Simulation summary

monoclinic ordered CdGeP0.5As0.5Bi (C2) by PET-OMat-S (machine-learned potential) -> enthalpy of formation 0.08 eV atom⁻¹
monoclinic ordered PtS1.5Se0.5 (C2/m) by HSE06+D3 -> calculated lowest direct bandgap 1.924 eV
A15 Ti3Ir (Pm-3n), Au substituting for Ir, 1 in 8 by r2SCAN -> ΔE_sub 0.87 eV
tetragonal Ni5SnSe2 (I4/mmm), ultrathin sheet, 2-layer stack by r2SCAN -> density of electronic states g(E) within roughly 0.2 eV on either side of the Fermi level 0.583 states/eV per atom
IrCuZnGa, (100) film, about 10 Å thick, with Au for the outermost Cu by r2SCAN -> E_vac − E_F 4.62 eV
orthorhombic Nb2MoVS8 (Pmm2) by r2SCAN+D3(BJ) -> density of electronic states g(E) within roughly 0.4 eV on either side of the Fermi level 0.350 states/eV per atom, spin polarisation near the Fermi level -9.96 %, largest atomic spin magnetic moment 1.331 μB
tetragonal HfCrPt6 (P4/mmm), neutral V_Pt center (next to 2 Cr, 2 Hf and 8 Pt), 32-atom supercell, elemental reference states by PBEsol -> defect formation energy 2.10 eV
cubic Ir7Cu (Fm-3m), neutral V_Cu center, Ir-rich limit, 32-atom supercell by r2SCAN -> defect formation energy 1.76 eV
hexagonal Ba3Sr2CaO6 (P-62m) by r2SCAN -> average electron effective mass 0.65 m_e
In2Ga3N3As2 (Cm), (010) surface, 5.4 Å film by r2SCAN -> IP 5.33 eV
tetragonal TiNbRu2 (110) surface (P4/mmm), thickness t = 10.8 Å by r2SCAN+D3(BJ)-ATM+SOC (remark: doubtful: it includes the strain energy of another functional's geometry) -> E_surf 2.67 J m⁻²
rhombohedral Sr4Pd2Au (R-3m) by PET-OMAD-S (machine-learned potential) -> enthalpy of formation -0.49 eV atom⁻¹